| compound | space group | case | method | result |
|---|---|---|---|---|
| ZnMgAsI | #164 | temperature: 900, bands: hse06, carriers: electrons, doping: 19 | perturbation theory (r²SCAN) | ε_inf specified in the AMSET settings 7.1 |
| Ga4Sc3O10 | #166 | spin-orbit: if heavy | phonons alone in r²SCAN, at 300 K | intrinsic (phonon-limited) resistivity ρe-ph at T = 300 K (r²SCAN plus SOC correction, if any) 85.15 μΩ cm; electron λ_mfp (300 K, r2SCAN, any SOC correction applied) 6.4 nm |
| InRhTeO6 | P42nm | temperature: 300 | r²SCAN | phonon thermal conductivity κph in the direction where it is highest, from the Boltzmann equation with r2SCAN at 300 K 18.35 W/(m K); Tr(κL)/3 of the isotopically pure material at 300 K (BTE, r2SCAN functional) 15.96 W/(m K); four-phonon contribution to the total scattering rate of heat-carrying phonons at 300 K (BTE, r2SCAN) 8.8 %; phonon mean free path at 50% cumulative lattice thermal conductivity at 300 K (BTE, r2SCAN) 48.9 nm; lattice contribution to the thermal conductivity along a at 300 K (Boltzmann transport, r2SCAN functional) 14.43 W/(m K); κL along b at 300 K (r2SCAN, phonon BTE) 14.43 W/(m K) |
| Pd2Be17 | P-6m2 | - | r²SCAN | mean atomic volume 8.7 Å^3/atom |
| Nb3Cr2ScO12 | #13 | - | PBEsol+U, of the electrons alone, at long wavelengths | refractive index 2.504; optical anisotropy Δn 0.123 |
| TaIrGe | F-43m | - | HSE | mean atomic volume 17.7 Å^3/atom |
| PbAgLiSiS4 | #82 | - | HSE06+D3 | net magnetization 0.00 μB per atom |
| AlCd2HgCuTe5 | #1 | - | r²SCAN+rVV10 | crystallographic density Dx 6.11 g/cm^3; cohesive energy Ec 2.77 eV atom⁻¹ |